First-principles data

Q: What does RPBE//rev-vdW-DF2 give for Br loss from MoO2Br2* to give MoO2Br* and Br* on the Si-terminated (112) facet of tetragonal-phase MoSi2 already covered by 6.5 Br adatoms per nm² (supercell area of 1.24 nm²) (remark: the surface itself rearranges; it may split as it lands; the layer has a lower arrangement that the search missed; no saddle, and the path may rise further; the reactant is unbound in this method, so this means little)?
A: The energy of the proposed path's top above the adsorbed reactant is 0.67 eV.

Q: What does PBEsol on HSE06 geometries give for a Sc_{Al}-Zr_{Al} pair in w-AlN (charge -1, spin 1, about Cs symmetry, nucleus: Al with 4 N at 1.80 to 1.91 Å, 3.2 Å from the atom with the most spin, mean of 2 alike) (remark: the isotropic part lacks core polarization)?
A: The isotropic ²⁷Al hyperfine coupling a is 11.3 MHz and the axial ²⁷Al hyperfine coupling b (A∥ = a + 2b) is 0.64 MHz.

Q: What does PBEsol on r2SCAN geometries give for an extra Nb atom in amorphous Cu50Zr50 (relaxed from the largest voids, mean over sites) (remark: not checked against measurements; a learned potential made the glass; other atoms move most in some hops)?
A: The solution energy at the easiest hop's saddle (against bulk Nb) is 1.76 eV.

Task: estimate the transition-state theory with Eckart tunneling on PBE0-D3(BJ)//ωB97X-D3(BJ) result for the gas-phase abstraction reaction between Ir(Me-amd)(CO)2 and CH3 producing Ir(CH3NC(CH3)NCH2)(CO)2 plus CH4 (Me-amd: N,N'-dimethylacetamidinate) (remark: not checked against measurements).
Answer: log10 of the rate constant in cm³ molecule⁻¹ s⁻¹ (100 °C, high-pressure limit) -14.9, log10 of the rate constant in cm³ molecule⁻¹ s⁻¹ (200 °C, high-pressure limit) -14.6, log10 of the rate constant in cm³ molecule⁻¹ s⁻¹ (300 °C, high-pressure limit) -14.3 and log10 of the rate constant in cm³ molecule⁻¹ s⁻¹ (400 °C, high-pressure limit) -14.1

Q: What does LAK on r2SCAN geometries give for an O atom (bonded to 2 In and 1 Ga; 2.67 Å from the defect) at interstitial H (charge -1; as H on metal; nearest metals In at 2.0 Å, In at 2.0 Å, Ga at 2.6 Å, Zn at 3.2 Å and In at 3.3 Å) in amorphous InGaZnO_x (In/Ga/Zn molar ratio 2/3/1) (remark: such values missed their lab check; a learned potential made the glass; usually not the lowest form at this charge)?
A: The quadrupole coupling C_Q of ¹⁷O is 3.10 MHz.

Q: What does ωB97M-V//r2SCAN+rVV10 give for XeF2 on Si(100)-(2×1) bearing a NH2–H pair on every dimer in the same-side (non-alternating) arrangement along the row (not dissociated, surface concentration 0.85E14 cm-2) (remark: not checked against measurements; at best metastable, as a reacted form is lower in r2SCAN+rVV10)?
A: The adsorption energy (negative if bound) is -0.33 eV.

Q: What does HSE give for an O vacancy with added NH near the interface of amorphous ZrO2 on amorphous Al2O3 (0.1 Å into the amorphous Al2O3 from interface 1) (remark: one site in one model; shallow levels aren't counted)?
A: The stable charge with the Fermi level at the VBM of amorphous ZrO2 is 2 e and the stable charge with the Fermi level at the CBM of amorphous ZrO2 is 0.00 e.

Task: estimate the r²SCAN result for nitrogen occupying interstitial sites at the (110) twin boundary of MnP-structured NiSi (1.47 at/nm² of solute).
Answer: expansion normal to the boundary, relative to the clean one 0.11 Å

Q: What does GGA-PBEsol give for cubic Ni3Al (space group Pm-3m) (L12-ordered, fully relaxed [110] tensile test) (remark: not checked against measurements)?
A: The engineering tensile strain at the peak stress is 7.5 %.

Q: What does r2SCAN+rVV10 give for the band of the torsion of CH3 bonded to C (mixed with the skeletal bend at N bonded to two C and Si; one mode per cell) at the reacting site before the step O-H* + O-SiH2(NEt2)* → (O)2SiH2* + HNEt2 (earlier: SiH2(NEt2)2 binds at O-H and loses NEt2 as HNEt2) on amorphous InGaZnO4 surface model (OH coverage = 6.9 nm⁻²) (1.2 nm² surface cell) (remark: not checked against measurements; one small patch, and a learned potential made the glass)?
A: The infrared intensity (per cell, field normal to the surface) is 0.0 km/mol.

Q: What does GGA-PBEsol give for an isolated Ir adatom at the A step of stepped Pt(111) (square microfacet) (remark: the same calculation in r2SCAN+rVV10 missed its lab check on metal adatoms; functionals disagree on its spin)?
A: The adsorption energy at the step's foot, from the free atom (negative if bound) is -6.963 eV.

Q: What does RPBE on r2SCAN geometries give for Bi diffusion by exchange with a vacancy in trigonal Ta2C (space group P-3m1) (substitutional on the Ta site, paired with V_Ta) (remark: the same calculation in r2SCAN missed its lab check)?
A: The activation energy of diffusion at a fixed vacancy concentration is 2.65 eV.

Q: What does PBEsol on HSE06 geometries give for the Co_{Sn} defect in tetragonal rutile SnO2 (charge -1, spin 2, about D2h symmetry, nucleus: Co with 6 O at 2.01 to 2.04 Å, part of the defect and with the most spin) (remark: transition-metal guests' couplings missed their lab check; the orbital term is left out, and may be large)?
A: The isotropic ⁵⁹Co hyperfine coupling a is -132 MHz and the axial ⁵⁹Co hyperfine coupling b (A∥ = a + 2b) is 40.3 MHz.

Q: What does HSE06 on r2SCAN geometries give for an O atom (bonded to 2 In and 1 Ga; 4.00 Å from the defect) at interstitial H (charge -1; as H on metal; nearest metals In at 1.8 Å, In at 2.0 Å, Ga at 2.7 Å, In at 3.5 Å and In at 3.6 Å) in indium gallium oxide (amorphous, 2 In per 1 Ga) (remark: such values missed their lab check; a learned potential made the glass; usually not the lowest form at this charge; includes a lasting rearrangement of the glass)?
A: The quadrupole coupling C_Q of ¹⁷O is 5.89 MHz.

Task: estimate the r2SCAN+rVV10 result for a C atom (in C2H6N; bonded to 3 H and N; one of 2 alike) of the adsorbed product of the step Ta(NMe2)5 → Ta(NMe2)4* + NMe2* on clean Cu(111) surface (coverage 1.14 × 10¹⁴ cm⁻²) (remark: the product may have lower forms).
Answer: bond length C-H 1.10 Å, bond length C-N 1.46 Å and height above the adsorbate-free surface's top heavy atom 2.6 Å

Task: estimate the r²SCAN result for a Zn atom (bonded to 5 O; to 4 O without the defect; 3.72 Å from the defect) at an O vacancy (charge +2; the missing O was bonded to 2 Ga and 1 Zn; nearest metals Zn at 2.1 Å, Ga at 2.1 Å, Ga at 2.5 Å, Ga at 3.1 Å and Ga at 3.7 Å) in gallium zinc oxide (amorphous, 1 Ga per 1 Zn) (remark: such values missed their lab check; a learned potential made the glass; includes a lasting rearrangement of the glass).
Answer: quadrupole coupling C_Q of ⁶⁷Zn 18.6 MHz and field-gradient asymmetry η 0.37

Q: What does HSE06 on r2SCAN geometries give for an O atom (bonded to 1 In, 1 Ga and 1 Zn; 2.83 Å from the defect) at an O vacancy holding two H (charge +2; as one H on metal and a hydroxyl; the missing O was bonded to 3 In and 1 Zn; nearest metals In at 2.1 Å, In at 2.3 Å, Zn at 2.3 Å, In at 2.6 Å and Ga at 3.3 Å) in amorphous In-Ga-Zn oxide (In:Ga:Zn = 4:1:1) (remark: such values missed their lab check; a learned potential made the glass)?
A: The quadrupole coupling C_Q of ¹⁷O is 4.97 MHz.

Q: What does r²SCAN give for interstitially incorporated Sn in amorphous TiB2 (starting positions at the largest voids, after relaxation, mean over sites) (remark: a learned potential made the glass)?
A: The Bader charge of Sn (at the easiest hop's saddle) is 0.23 e, the Bader volume of Sn (at the easiest hop's saddle) is 18.5 Å³, the magnetic moment of Sn (at the easiest hop's saddle) is 0 μB and the distance from Sn to its nearest atom (at the easiest hop's saddle) is 2.18 Å.

Q: What does HSE06+D3(BJ) give for interstitial hydrogen near the interface between amorphous HfO2 and monolayer WSe2 (4.0 Å deep in the amorphous HfO2 measured from interface #1, number of bonds: 1 to O for charge +1 e, 2 to Hf for charge -1 e) (remark: one site in one model; this method missed its lab check)?
A: The transition level above valence band of monolayer WSe2 (+1/-1) is 1.15 eV, the transition level below conduction band of monolayer WSe2 (+1/-1) is 0.60 eV, the transition level above valence band of amorphous HfO2 (+1/-1) is 3.50 eV and the transition level below conduction band of amorphous HfO2 (+1/-1) is 2.05 eV.

Task: estimate the r²SCAN result for Au at the Σ17 (530)[001] symmetric tilt grain boundary in bcc Mo (substituting for Mo 3.0 Å from the boundary plane, one solute atom per 0.87 nm²) (remark: this method missed its lab check).
Answer: segregation energy from a substitutional site in bulk Mo (negative if bound) -0.89 eV

Task: estimate the r2SCAN+rVV10 result for the reaction C=C + HBr → C(Br)-CH of one molecule with one C=C bond in amorphous C96H54 (a-C:H, [H] = 36 at.%) (at one 1.34 Å bond picked for a low transition state, with the attacked C bonded to 3 C, and the double bond's other C to 1 H and 2 C at angles of 119° and 126° to the bond, in the product) (remark: the glass is a bond-switching model).
Answer: Bader charge of the attacked C 0.03 e, Bader charge of the double bond's other C 0.03 e, Bader charge of the molecule's Br -0.23 e and Bader charge of the transferred H 0.02 e

Q: What does GGA-PBEsol give for diffusion of Pt along the coincidence interface between Cu(111) and Ti-terminated TiN(111) (periodic interface cell with 4:3 surface cells, 30° between the lattices, TiN strain -2.4% × -2.4%) (remark: the same calculation in r2SCAN missed its lab check; an idealized interface)?
A: The migration barrier of the pair of substitutional Pt and a vacancy on Cu sites (along [-101]) is 0.85 eV and the migration barrier of the pair of substitutional Pt and a vacancy on Cu sites (along [1-21]) is 0.85 eV.

Q: What does G0W0@ωB97X-D3(BJ)//ωB97X-D3(BJ) give for gaseous W(CO)5(py) (name: pentacarbonyl(pyridine)tungsten) (remark: not checked against measurements)?
A: The binding energy of occupied level 25 (counted from the highest, with levels of like energy grouped) is 25.2 eV, the binding energy of occupied level 26 (counted from the highest, with levels of like energy grouped) is 26.2 eV, the binding energy of occupied level 27 (counted from the highest, with levels of like energy grouped) is 30.2 eV, the binding energy of occupied level 28 (counted from the highest, with levels of like energy grouped) is 33.0 eV and the binding energy of occupied level 29 (counted from the highest, with levels of like energy grouped) is 34.0 eV.

Task: estimate the PBEsol ΔSCF on r2SCAN+rVV10 geometries result for a surface Ge atom (bonded to 3 Ge, and to Ta of the adsorbate; 0.2 Å below the adsorbate-free surface's top heavy atom) beside the adsorbed product of the step Ta(NMe2)5 → Ta(NMe2)4* + NMe2* on bare Ge(100), with buckled dimers (p(2×2)) (coverage 0.78 per nm²) (remark: its lab check passed, but had no case like this; a 3p hole stands in for the 3d one; the product may have lower forms).
Answer: core-level Ge 3d5/2 binding energy (from the vacuum level of the adsorbate-free surface, calibrated to one measured line) 33.64 eV and core-level Ge 3d5/2 binding-energy shift (relative to the substrate's own line) -0.19 eV

Q: What does RPBE//rev-vdW-DF2 give for the reaction Ru(acac)2* → Ru(acac)* + acac* on Al-terminated RuAl(100) precovered with 7.4 Al per nm² (1.61 nm² cell, acac: acetylacetonate) (remark: the clean surface was searched harder than the layer; it binds differently on the clean surface; the clean surface's cell may differ in width)?
A: The energy of the transition state less that on the clean surface, both relative to the gas is 0.46 eV.

Task: estimate the HSE06 ΔSCF on r2SCAN+rVV10 geometries result for a surface C atom (bonded to 3 C, and to C of the adsorbate; 0.1 Å above the adsorbate-free surface's top heavy atom) beside intact adsorbed acetic acid on hydrogen-free diamond(100) (2×1) symmetric-dimer surface (coverage 0.99 × 10¹⁴ cm⁻²) (remark: a lower magnetic state wasn't used; at best metastable, as a reacted form is lower).
Answer: core-level C 1s binding energy (from the vacuum level of the adsorbate-free surface, calibrated to one measured line) 290.44 eV and core-level C 1s binding-energy shift (relative to the substrate's own line) -0.56 eV

Task: estimate the PBEsol on r2SCAN geometries result for interstitially incorporated Pd in amorphous Si3N4 (averaged over cells with only the lowest-energy site of each counted) (remark: not checked against measurements; a learned potential made the glass; the guest binds to a flaw of the glass in some cells).
Answer: transition level above valence band (+2/+1) 0.38 eV and transition level above valence band (+1/0) 0.54 eV

Q: What does B3LYP-D4/C-PCM give for the second transition state in the aqueous cleavage of the Ga-O bond of Ga(OH)2(H2O)-OZn(OH)(H2O)2 (a cluster model of an oxide of In, Ga, Zn or Sn, such as IGZO or ITO) by HF with H3O⁺ (3 further explicit waters, etchant at 1 mol/L, its parts already together, a path on which the metal first binds the new group; at this point: Ga-O breaks and 2 H transfers)?
A: The Ga-O distance (bond to the leaving group) is 2.153 Å and the magnitude of the imaginary frequency is 851 cm-1.

Q: What does r²SCAN give for polar orthorhombic (Pca21) ZrO2 with uncompensated vacancies on 1.56% of the O sites ((001) film at +2% biaxial strain, Zr32O63 cell, lowest unconstrained path found for polarization reversal in 32 formula units) (remark: not checked against measurements; the path passes a structure below both polar states; a path that begins at a vacancy wasn't tried)?
A: The switching barrier is 13.4 meV per formula unit.

Q: What does HSE06 on r2SCAN geometries give for an O atom (bonded to 3 In; 2.51 Å from the defect) at an O vacancy (charge +2; the missing O was bonded to 4 In and 1 Zn; nearest metals In at 2.3 Å, In at 2.3 Å, Zn at 2.4 Å, In at 2.4 Å and In at 2.5 Å) in indium zinc oxide (amorphous, 2 In per 1 Zn) (remark: such values missed their lab check; a learned potential made the glass)?
A: The quadrupole coupling C_Q of ¹⁷O is 5.41 MHz.

Q: What does optB86b-vdW give for a parallel bilayer of CdI2-type PbBr2 midway between AbC AbC and AbC BcA stacking (atomic planes listed from the bottom, A/B/C for anions and a/b/c for cations) (remark: not checked against measurements; sensitive to the choice of valence shells)?
A: The energy relative to AbC AbC stacking is 21.34 meV per unit cell and the interlayer spacing between the facing atomic planes is 3.131 Å.

Task: estimate the r2SCAN molecular dynamics result for the Sb recoil in cubic GaSb (space group F-43m) (struck atom bonded to 4 Ga, 11.9 eV transferred, single event, 144 atoms per cell, 0 K, initial momentum along [0.32 -0.48 1], 26° off the direction to a bonded atom, Ga lying 2.4 Å downrange at a lateral offset of 1.2 Å).
Answer: kinetic energy of the struck atom (at 78.66 fs) 1.11 eV, kinetic energy of the struck atom (at 116.44 fs) 0.35 eV, kinetic energy of the struck atom (at 171.16 fs) 0.07 eV, kinetic energy of the struck atom (at 261.16 fs) 0.47 eV, kinetic energy of the struck atom (at 388.66 fs) 0.16 eV and kinetic energy of the struck atom (at 576.16 fs) 0.31 eV